Calculated properties

GGA-PBEsol run on TaRhCu2 in I-4m2, neutral Cu vacancy (site 1 of 2), 36-atom cell finished: mean density of states in a window of roughly ±0.4 eV centred on E_F = 0.517 states/eV per atom
rev-vdW-DF2 run on niobium titanium oxide NbTi3O8 in Pmm2, neutral Nb antisite on the Ti site (site 1 of 3), supercell of 24 atoms finished: mean density of states in a window of roughly ±0.4 eV centred on E_F = 0.541 states/eV per atom
HSE run on Ta2V3W intermetallic in R-3m, neutral Ta antisite on the vanadium site, supercell of 24 atoms finished: mean density of states in a window of roughly ±0.4 eV centred on E_F = 0.425 states/eV per atom
HSE run on tantalum molybdenum silicide Ta2MoSi2 in P4/mbm, Ge-for-Si substitution, site fraction 1/12 finished: mean density of states in a window of roughly ±0.4 eV centred on E_F = 0.442 states/eV per atom
BEEF-vdW run on Ba2Pd4ZnIn3 intermetallic in C222, neutral Pd vacancy (site 2 of 3), supercell of 30 atoms finished: mean density of states in a window of roughly ±0.4 eV centred on E_F = 0.538 states/eV per atom
HSE12s run on barium magnesium gold silicide BaMg2AuSi in I4mm finished: mean density of states in a window of roughly ±0.4 eV centred on E_F = 0.366 states/eV per atom
LDA run on Sn5Ge4Si3 in Cm finished: mean density of states in a window of roughly ±0.4 eV centred on E_F = 0.181 states/eV per atom
r²SCAN run on parkerite-type Rh3Bi2Se2, P-for-Se substitution, x_P = 12.5% finished: mean density of states in a window of roughly ±0.4 eV centred on E_F = 0.472 states/eV per atom